Q: What does optB88-vdW//rev-vdW-DF2 give for MoOF₄ on O-precovered Mo(110) (10.7 O/nm²) (supercell area of 1.12 nm²) (remark: the same calculation in rev-vdW-DF2 missed its lab check on clean surfaces; the layer rearranges into a higher form than its reference, and a lower one may exist; an adsorbed state may be short-lived; it may split as it lands; the layer has a lower arrangement that the search missed)?
A: The change in adsorption energy relative to the clean surface (positive = weaker binding) is 2.06 eV.